Calculated properties

With RPBE//rev-vdW-DF2, we obtain for H(ads) on Ir(211) predosed with F to 14.6 atoms per nm² (1.09 nm² cell) (remark: the same calculation in rev-vdW-DF2 missed its lab check on clean surfaces; the layer has a lower arrangement that the search missed) a H$_{2}$(g)-referenced formation energy of -0.01 eV and an adsorption energy relative to that on the clean surface (positive = destabilized) of 0.63 eV.
With ωB97M(2) with measured sublimation enthalpies and rev-vdW-DF2's formation energy of the solid, we obtain for the reaction Ti(N(CH3)2)4(g) + 2 SiHCl3(g) → TiSi2(s) + 4 CH3NCH2(g) + 6 HCl(g) (remark: the same calculation in ωB97M-V missed its lab check) a Δ$_{r}$H(298 K) of 8.49 eV.
Calculations on the gas-phase dissociation SiI(NMe2)⁺ → Si(NMe2) + I⁺ with ωB97M-V//ωB97X-D3(BJ) (remark: not checked against measurements) yield a dissociation energy (T = 0 K) of 5.04 eV.
Calculations on layered hexagonal (held flat) Al0.75Sc0.25N with Ga on 50% of the cation sites (stress-free, one quasi-random Ga24Sc12Al12N48 cell) with HSE06 on r2SCAN+rVV10 geometries (remark: not checked against measurements) yield a VBM relative to wurtzite, aligned at the anions of 0.97 eV and an E$_{CBM}$ − E$_{CBM}$(wurtzite), aligned at the anions of 0.05 eV.
With GGA-PBEsol, we obtain for sigma-5 (210)[001] symmetric tilt grain boundary in fcc Cu with H impurity (one solute atom per 0.86 nm²) (remark: only its sign in r2SCAN was checked against measurements) an effect of solute on work of separation, per solute atom, Rice-Wang (positive = cohesion-enhancing, negative = embrittling), ground-state solute site on either fracture surface of -0.37 eV.
Calculations on a Ga atom (bonded to 4 O; 2.85 Å from the defect) at interstitial H (charge -1; as a hydroxyl; nearest metals Ga at 2.4 Å, Ga at 2.5 Å, Zn at 2.5 Å, Ga at 2.7 Å and Ga at 2.9 Å) in amorphous Ga-Zn oxide (Ga:Zn = 1:1) with r²SCAN (remark: not checked against measurements; a learned potential made the glass; metals trap two of the electrons, and in HSE06 such forms are almost never as stable as charge +1; includes a lasting rearrangement of the glass; without the cell's charged background, about 0.2 eV higher per unit of positive charge; with the core hole its sign may differ) yield an initial-state ΔBE(Ga 1s) vs. the Ga mean in the defect-free film of -0.01 eV and a Ga 1s binding energy shift in the initial-state approximation, relative to the same atom without the defect of -0.08 eV.
Calculations on free-standing 2H-WSe$_{2}$ monolayer with an adsorbed S atom with r2SCAN+rVV10 yield a preferred charge state when the Fermi level lies at the middle of the band gap of 0.00 e.
With ωB97M(2)//PBE0-D3(BJ), we obtain for the gas-phase reaction Sc(MeCp)3 → Sc(cyclo[C(CH2)CHCHCHCH])(MeCp) + cyclo[C(CH3)CHCH2CHCH] (remark: the same calculation in ωB97M-V missed its lab check on main-group barriers; the saddle lies below the separated products; a bond opens before this saddle, over an unknown barrier) a single-step activation enthalpy at 298 K of 183.3 kJ mol⁻¹.